First-principles data

With r2SCAN, we obtain for the Σ25 (534)[11-2] symmetric tilt grain boundary in diamond-cubic Si a r_max of interstitial sites (site centre to nearest nucleus) of 2.76 Å. With r2SCAN, we obtain for the (116)[1-10] symmetric tilt grain boundary in C11b WSi2 a r_max of interstitial sites (site centre to nearest nucleus) of 1.92 Å. Calculations on the Σ5 (001) twist grain boundary in diamond-cubic C with r2SCAN yield a r_max of interstitial sites (site centre to nearest nucleus) of 2.03 Å. Calculations on the (001) twin boundary in β-Ga2O3 with r2SCAN yield a r_max of interstitial sites (site centre to nearest nucleus) of 2.98 Å.